Si4 Ta1 V1 (C222, #21) was studied in GGA-PBE (remark: doubtful: it includes the strain energy of another functional's geometry), where its ΔE relative to the P2 configuration equals -1.682 meV atom⁻¹.
Within MACE-MPA-0 (machine-learned potential), Hf1 O6 Si1 Zr1 (P222_1, #17) (P2221 chemical order, 0% hetero-pairs) is found to have a ΔE relative to the P2 configuration of 1.388 meV atom⁻¹.
Hf1 O6 Si1 Sn1 (P222_1, #17) (P2221 chemical order, 0% hetero-pairs) was studied in GGA-PBE, where its ΔE relative to the P2 configuration equals 7.714 meV atom⁻¹.